Q: What does PET-OMat-S (machine-learned potential) give for the (100) surface of In2GaP3 (Imm2) (4.0 Å film)?
A: The surface energy γ is 0.5 J m-2.